rev-vdW-DF2 gives N2O/Ni(111) a ΔZPE of adsorption of -0.03 eV, a net QTAIM charge on the adsorbate of -1.04 e, a work function change upon adsorption at one adsorbate per 0.85 nm² of 0.43 eV and a highest unscaled harmonic adsorbate frequency ω_max of 1003 cm^-1. rev-vdW-DF2 gives Ru(CO)5 adsorbed on Al-terminated RuAl(100) a ΔZPE of adsorption of -0.03 eV, a net QTAIM charge on the adsorbate of -4.09 e, a work function change upon adsorption at one adsorbate per 1.61 nm² of 0.70 eV and a highest unscaled harmonic adsorbate frequency ω_max of 2024 cm^-1. rev-vdW-DF2 predicts that an adsorbed Br atom on γ-TiAl(110) with Al termination has a ΔZPE of adsorption of 0.02 eV, a net QTAIM charge on the adsorbate of -0.81 e, a work function change upon adsorption at one adsorbate per 1.37 nm² of 0.17 eV and a highest unscaled harmonic adsorbate frequency ω_max of 136 cm^-1. rev-vdW-DF2 gives Al(CH3)2F adsorbed on W(110) (remark: a bond is so stretched that an adsorbate may be little more than its pieces; some starts fell apart, so it may be short-lived) a ΔZPE of adsorption of -0.02 eV, a net QTAIM charge on the adsorbate of -0.35 e, a work function change upon adsorption at one adsorbate per 1.14 nm² of -0.06 eV and a highest unscaled harmonic adsorbate frequency ω_max of 2974 cm^-1. rev-vdW-DF2 predicts that H2 adsorbed on Si-terminated Mo5Si3(110) has a ΔZPE of adsorption of 0.03 eV, a net QTAIM charge on the adsorbate of -0.01 e, a work function change upon adsorption at one adsorbate per 1.01 nm² of 0.00 eV and a highest unscaled harmonic adsorbate frequency ω_max of 4268 cm^-1. rev-vdW-DF2 gives SiI3OCH(CH3)2* on Si-terminated C54-TiSi2(111) a ΔZPE of adsorption of 0 eV, a net QTAIM charge on the adsorbate of -0.05 e, a work function change upon adsorption at one adsorbate per 1.36 nm² of -0.22 eV and a highest unscaled harmonic adsorbate frequency ω_max of 3025 cm^-1. rev-vdW-DF2 predicts that SiCl3I on Ni-terminated delta-Ni2Si(100) (axes b < a < c) has a ΔZPE of adsorption of 0.02 eV, a net QTAIM charge on the adsorbate of 0.03 e, a work function change upon adsorption at one adsorbate per 1.05 nm² of -0.67 eV and a highest unscaled harmonic adsorbate frequency ω_max of 581 cm^-1. rev-vdW-DF2 predicts that chd adsorbed on N/Ti-terminated TiN(100) (chd: 1,3-cyclohexadiene) has a ΔZPE of adsorption of 0.01 eV, a net QTAIM charge on the adsorbate of -0.17 e, a work function change upon adsorption at one adsorbate per 1.07 nm² of -0.35 eV and a highest unscaled harmonic adsorbate frequency ω_max of 3084 cm^-1. rev-vdW-DF2 predicts that N2 on Si-terminated TaSi2(10-12) has a ΔZPE of adsorption of 0.06 eV, a net QTAIM charge on the adsorbate of -0.29 e, a work function change upon adsorption at one adsorbate per 1.53 nm² of -0.03 eV and a highest unscaled harmonic adsorbate frequency ω_max of 2127 cm^-1. rev-vdW-DF2 gives Al/Sc-terminated Al3Sc(111) with adsorbed CH2NH a ΔZPE of adsorption of 0.04 eV, a net QTAIM charge on the adsorbate of -1.45 e, a work function change upon adsorption at one adsorbate per 1.16 nm² of -0.38 eV and a highest unscaled harmonic adsorbate frequency ω_max of 3362 cm^-1. rev-vdW-DF2 gives MoCl3 adsorbed on Si-terminated Mo3Si(110) a ΔZPE of adsorption of 0.03 eV, a net QTAIM charge on the adsorbate of -0.86 e, a work function change upon adsorption at one adsorbate per 1.35 nm² of 0.53 eV and a highest unscaled harmonic adsorbate frequency ω_max of 301 cm^-1. rev-vdW-DF2 predicts that HF adsorbed on Ru/Si-terminated CsCl-type RuSi(110) has a ΔZPE of adsorption of 0.02 eV, a net QTAIM charge on the adsorbate of -0.08 e, a work function change upon adsorption at one adsorbate per 0.97 nm² of 0.67 eV and a highest unscaled harmonic adsorbate frequency ω_max of 3608 cm^-1. rev-vdW-DF2 gives CH3CH2CHCH2/Ru(10-15) a ΔZPE of adsorption of -0.03 eV, a net QTAIM charge on the adsorbate of -0.23 e, a work function change upon adsorption at one adsorbate per 1.35 nm² of -0.56 eV and a highest unscaled harmonic adsorbate frequency ω_max of 3040 cm^-1. rev-vdW-DF2 gives CHCCHCO on Si-terminated CoSi2(111) a ΔZPE of adsorption of 0.09 eV, a net QTAIM charge on the adsorbate of -2.46 e, a work function change upon adsorption at one adsorbate per 1.12 nm² of -0.07 eV and a highest unscaled harmonic adsorbate frequency ω_max of 3033 cm^-1. rev-vdW-DF2 gives Al(CH3)F2/Mo(111) a ΔZPE of adsorption of 0 eV, a net QTAIM charge on the adsorbate of -0.42 e, a work function change upon adsorption at one adsorbate per 1.2 nm² of 0.01 eV and a highest unscaled harmonic adsorbate frequency ω_max of 2949 cm^-1. rev-vdW-DF2 gives SiH4 on Si-terminated NiSi2(111) a ΔZPE of adsorption of 0.03 eV, a net QTAIM charge on the adsorbate of -0.02 e, a work function change upon adsorption at one adsorbate per 1.15 nm² of -0.04 eV and a highest unscaled harmonic adsorbate frequency ω_max of 2173 cm^-1.